Simulation summary

| Formula | Symmetry | Theory | Result | measured |
|---|---|---|---|---|
| Li2NpMo2O10 | P-1, triclinic | r2SCAN meta-GGA | shortest Mo–O distance 1.75 Å; shortest Np–O distance 1.78 Å; shortest Li–O distance 2.00 Å | - |
| CaMgPb | Pnma, orthorhombic | HSE06 hybrid DFT | computed Eg (with SOC) 0.00 eV | - |
| Tb6IrBr10 | P-1, triclinic | r2SCAN+rVV10 | B0 22 GPa | - |
| LaCuSe2 | P3m1, trigonal | r2SCAN+rVV10 | computed band-gap energy 1.55 eV | - |
| NaCaNpBr6 | P-31c, trigonal | r2SCAN+rVV10 | magnitude of the Np spin magnetic moment with spin-orbit coupling 3.63 μB; net spin magnetisation including spin-orbit coupling 3.88 μB per formula unit | - |
| CaPtH2F8 | C2/m, monoclinic | r2SCAN+rVV10 shifted to the HSE06 gap | absorption threshold for vertical transitions at α = 1 μm⁻¹ 5.32 eV; computed E_onset − Eg 0.50 eV; absorption threshold for vertical transitions at α = 10 μm⁻¹ 7.38 eV; direct absorption coefficient at 589 nm 0.00 per μm; photovoltaic efficiency limit of a 0.5 μm film from direct optical transitions 0.0 % | - |
| ScCo6Ga6 | Immm, orthorhombic | r2SCAN meta-GGA | partial DOS of Sc 3d states at EF per eV and Sc atom 0.66; partial DOS of Co 3d states at EF per eV and Co atom 0.67; partial DOS of Ga 4s states at EF per eV and Ga atom 0.031; partial DOS of Ga 4p states at EF per eV and Ga atom 0.22 | - |
| Ti5NbGa4 | P4/mmm, tetragonal | r2SCAN meta-GGA | magnetisation μ0M 0.069 T; spin polarization of the density of states at the Fermi level 7 % | - |
| FrCrBr3 | C2/m | r2SCAN+U+rVV10 | average Bader volume per Fr atom 41.9 Å³; average Bader volume per Cr atom 12.1 Å³; average Bader volume per Br atom 35.8 Å³ | - |
| Ba2IrPtSn4 | Amm2, orthorhombic | r2SCAN meta-GGA | enthalpy of formation -0.72 eV per atom | - |
| NaTl3Zn2F8 | P-3m1, trigonal | r2SCAN meta-GGA | 2p orbital population per F atom (occupied states) 5.7; occupied F 2p band centre relative to the VBM -2.41 eV | - |
| Mn2Cr(PO4)3 | C2/c, monoclinic | r2SCAN+U | enthalpy of formation -2.30 eV per atom | - |
| Y12Fe2In3 | I4/mmm, tetragonal | r2SCAN meta-GGA | 5p orbital population per In atom (occupied states) 2.7; occupied In 5p band centre relative to EF -1.70 eV | - |
| δ-ammonium bromide | - | r2SCAN+rVV10 | energy above the hull (EAH) 0.0 meV/atom; cohesion energy 3.20 eV per atom; density 2.57 g/cm³ | NH4Br (cubic, Pm-3m): density 2429 kg/m³ (298 K) |
| Mg3Ir2In | Cmmm, orthorhombic | r2SCAN meta-GGA | partial DOS of Ir 5d states at EF per eV and Ir atom 0.37; partial DOS of In 5s states at EF per eV and In atom 0.053; partial DOS of In 5p states at EF per eV and In atom 0.41 | - |
| VCrCo | P4/nmm, tetragonal | r2SCAN meta-GGA | L* 81; a* 0.00; b* (CIELAB color) 0.00; CIELAB chroma C* 0.00 | - |